Simulation summary

Formula  Space group  Method  Result
Cs2SiH6  P-3m1  r2SCAN shifted to the HSE06 gap  n(0) 1.81; ion-clamped dielectric constant 3.28; 589 nm refractive index 1.86; Δn (long-wavelength limit) 0.054; 589 nm birefringence 0.063; reciprocal dispersive power 25
CaLa2Mg6  P6/mmm  DFT-r2SCAN  ħω_p (intraband, unscreened) 3.59 eV; minimum Drude plasma frequency over polarization directions 3.13 eV; lowest volume plasmon energy Ep 10.82 eV; plasmonic quality factor −ε1/ε2 at 633 nm 0.77; solar absorptivity of the opaque material 31 %; daylight transmittance of a 10 nm film 30 %